Simulation summary

Calculations on the intermetallic Er$_2$Mg$_2$Ru(001) surface in I4/mmm, tetragonal (terminated by Mg over Er) with r2SCAN yield a tensile surface stress averaged over directions of 1.0 N/m.
Calculations on the intermetallic HfAg(100) surface in P4/nmm, tetragonal (terminated by half a plane of HfAg over HfAg) with r2SCAN yield a tensile surface stress averaged over directions of 2.3 N/m.
With r2SCAN, we obtain for Pd₂UGe₂(103) surface in No. 139 (outermost layer Pd, subsurface Ge) a tensile surface stress averaged over directions of 1.0 N/m.
With r2SCAN, we obtain for the (110) surface of LaPd in Cmcm (ending in Pd over La) a tensile surface stress averaged over directions of 0.5 N/m.
With r2SCAN+rVV10, we obtain for the Te$_2$Se(11$\bar{2}$0) surface in R3m, rhombohedral (terminated by half a plane of Te$_2$Se over Te$_2$Se) a tensile surface stress averaged over directions of 0.1 N/m.
With r2SCAN, we obtain for the (010) surface of LiLa4CuO8 in Cmmm (ending in O over O and 2 La) a tensile surface stress averaged over directions of 2.5 N/m.
With r2SCAN+rVV10, we obtain for the CuInTeS(011) surface in I2$_1$2$_1$2$_1$, orthorhombic (terminated by half a plane of S over Cu) a tensile surface stress averaged over directions of 0.0 N/m.
Calculations on a (210) slab of tantalum iridium silicide TaIrSi in Pnma, orthorhombic (terminated by Si over Ta) with r2SCAN yield a tensile surface stress averaged over directions of 3.6 N/m.
Calculations on the Ba$_2$Mn$_3$As$_2$O$_2$(112) surface in I4/mmm, tetragonal (terminated by half a plane of Mn over Ba) with r2SCAN yield a tensile surface stress averaged over directions of 0.2 N/m.
With r2SCAN+U, we obtain for the MnVSbO$_6$(010) surface in Pbcn, orthorhombic (terminated by 2 O over Mn) a tensile surface stress averaged over directions of 1.4 N/m.
Calculations on the ThNi$_2$B$_2$C(112) surface in I4/mmm, tetragonal (terminated by B over ThNi$_2$C) with r2SCAN yield a tensile surface stress averaged over directions of 2.0 N/m.
With r2SCAN, we obtain for the CsCl-type PdIn(111) surface (terminated by half a plane of Pd over In) a tensile surface stress averaged over directions of 2.3 N/m.